{"compound": "I-42d MgSiAs2(101) on Cmcm Sr2Ta2O7(010)", "method": "r2SCAN+rVV10 with HSE06 band edges", "valence-band offset (MgSiAs2 minus Sr2Ta2O7) [eV]": 3.40, "conduction-band offset (MgSiAs2 minus Sr2Ta2O7) [eV]": 0.80}
{"compound": "AlInP2(100) [zincblende (110)]/InGaP2(112) [zincblende (110)] heterostructure, lattice match 3", "method": "r2SCAN+rVV10 with HSE06 band edges", "remark": "not checked against measurements", "valence-band offset (AlInP2 minus InGaP2) [eV]": -0.26, "conduction-band offset (AlInP2 minus InGaP2) [eV]": 0.15}